First-principles data

[DFT (PBEsol)] MnAl in P4/mmm, spins parallel: calculated E_g = 0.00 eV
[r2SCAN meta-GGA] SrCu2O2 in I41/amd, tetragonal, +3% biaxial strain in the (100) plane, other dimensions held: calculated E_g = 1.95 eV [measured: SrCu2O2 (I41/amd): band gap = 3.2 eV (p-type)]
[LDA+SOC] Nb3Sb2 in R-3m, rhombohedral: calculated E_g = 0.00 eV
[DFT (PBEsol)] In5AlP4Bi2 in P3m1, trigonal: calculated E_g = 0.00 eV
[DFT (PBEsol)] CaAg2S2 in P-3m1, trigonal, at 10 GPa: calculated E_g = 0.94 eV
[PBE0] SeO2 in Pmc21, orthorhombic, +1.5% biaxial strain in the (100) plane, other dimensions held: calculated E_g = 5.93 eV
[DFT (PBEsol)] Ir2Co8CuNi in C2, monoclinic: calculated E_g = 0.00 eV
[WC] GaAl4N2P3 in I-4m2, tetragonal: calculated E_g = 0.00 eV